Simulation summary

crystal; symmetry; theory; remark; maximum zone-center phonon frequency (no LO-TO splitting) [cm^-1]
CaRh2Al2; P4/mbm, tetragonal; PET-MAD-S 1.6 (machine-learned potential); without LO-TO splitting; 359
Pd3Sb2; Ibam, orthorhombic; DFT-PBEsol; without LO-TO splitting; 282